Calculated properties

single-atom Al adsorbate on the Ru(10-11) facet by rev-vdW-DF2 (remark: this method missed its lab check) -> formation energy relative to Al(s) -1.50 eV
N adatom on the Si-terminated (10-12) surface of NbSi2 by optB88-vdW//rev-vdW-DF2 (remark: the same calculation in rev-vdW-DF2 missed its lab check; the surface itself rearranges) -> formation energy (reference species: NH3(g), H2(g)) -0.53 eV
interstitial Cl in amorphous In-Ga-Zn oxide (In:Ga:Zn = 2:2:1), at a site where it rests at charge -1 as a chloride ion, with Cl bonded to Zn at 2.40 Å, In at 2.54 Å, Fermi level at the conduction band minimum, against ½Cl2 by HSE06 (relaxed in HSE06) (remark: a learned potential made the glass; not checked against measurements; one site in one model; includes a lasting rearrangement of the glass) -> defect formation energy, q = -1 -0.46 eV
substitutional fluorine impurity (F_O) in an amorphous oxide of Ga and Zn in the atomic ratio 1:1, O site, pre-defect bonds 1.84/1.86 Å to Ga and 1.94 Å to Zn, EF = EC, vs. ½F2 and ½O2 by DD-PBE0 (remark: a learned potential made the glass; not checked against measurements; one site in one model) -> defect formation energy, q = +1 0.55 eV, defect formation energy, q = -1 0.32 eV
an O vacancy near the interface of orthorhombic Hf0.5Zr0.5O2(100) on amorphous SiO2, 1.9 Å into the amorphous SiO2 from interface 1, at a site bonded to 2 Si, Fermi level at the VBM of orthorhombic Hf0.5Zr0.5O2, against O2 molecules by HISS (remark: one site in one model; not checked against measurements) -> formation energy (q = +1) 3.48 eV, formation energy (q = 0) 5.32 eV
CHCHCHC(C)C on Ni/Si-terminated NiSi(111) by optB88-vdW//rev-vdW-DF2 (remark: the same calculation in rev-vdW-DF2 missed its lab check) -> formation energy (reference species: CH4(g), H2(g)) 8.29 eV
TaCp(CO)3 adsorbed on Al-terminated Al3Ta(110) by rev-vdW-DF2 (remark: this method missed its lab check) -> E_f (vs. Ta(s), CH4(g), H2O(g), H2(g)) 9.23 eV
one added water molecule (whole or as two hydroxyls) in amorphous In-Zn oxide (In:Zn = 1:2), at a site beside a void where it rests at charge 0 as two hydroxyls, with O bonded to Zn at 1.99 Å, Zn at 2.14 Å, In at 2.27 Å, and O bonded to Zn at 2.09 Å, In at 2.17 Å, Fermi level at the conduction band minimum, against water vapour by HSE06 (relaxed in HSE06) (remark: a learned potential made the glass; not checked against measurements, and a related check on crystals missed; without dispersion; one site in one model) -> defect formation energy, q = 0 -1.36 eV
Co(0001) with adsorbed cyclo-C(CHCH)CHCHCHCH by RPBE//rev-vdW-DF2 (remark: the same calculation in rev-vdW-DF2 missed its lab check) -> formation energy (reference species: CH4(g), H2(g)) 9.27 eV
CHCHCH adsorbed on the Si-terminated NiSi2(111) surface by rev-vdW-DF2 (remark: this method missed its lab check) -> formation energy (reference species: CH4(g), H2(g)) 3.31 eV
Ti(N(CH3)2)2(C2H4)Cl adsorbed on Al-terminated Al3Ti(110) by optB88-vdW//rev-vdW-DF2 (remark: the same calculation in rev-vdW-DF2 missed its lab check) -> formation energy E_f with respect to solid titanium and gaseous CH4, NH3, HCl and H2 1.10 eV
C2 adsorbed on Al/Sc-terminated Al3Sc(111) by optB88-vdW//rev-vdW-DF2 (remark: the same calculation in rev-vdW-DF2 missed its lab check; the surface itself rearranges) -> formation energy (reference species: CH4(g), H2(g)) 3.03 eV
Ti(HCl)(NH2)CpCl adsorbed on N/Ti-terminated TiN(100) by RPBE//rev-vdW-DF2 (remark: the same calculation in rev-vdW-DF2 missed its lab check; close to its periodic image, so may depend on the cell's size; some starts fell apart, so it may be short-lived) -> formation energy E_f with respect to solid titanium and gaseous CH4, HCl, NH3 and H2 4.76 eV
CH3NC adsorbed on Mo(321) by RPBE//rev-vdW-DF2 (remark: the same calculation in rev-vdW-DF2 missed its lab check) -> formation energy w.r.t. CH4(g) + NH3(g) + H2(g) 2.14 eV
a Si vacancy near the interface of SiO2 on 4H-SiC(11-20), 3.8 Å into the 4H-SiC from interface 2, at a site bonded to 4 C, Fermi level at the VBM of 4H-SiC, against Si by HISS (remark: one site in one model; the defect moves or rebonds away from this site; not checked against measurements) -> formation energy (q = +2) 4.23 eV, formation energy (q = +1) 5.66 eV, formation energy (q = 0) 8.01 eV
interstitial O in amorphous In-Ga-O with an In/Ga atomic ratio of 1/1, at a site where it rests at charge 0 as a peroxide ion, with O bonded to Ga at 1.97 Å, In at 2.23 Å, In at 2.53 Å, and O bonded to Ga at 1.85 Å, In at 2.34 Å, Fermi level at the conduction band minimum, against ½O2 by HSE06 (remark: a learned potential made the glass; not checked against measurements, and a related check on crystals missed; one site in one model) -> defect formation energy, q = 0 1.11 eV, defect formation energy, q = -2 -1.09 eV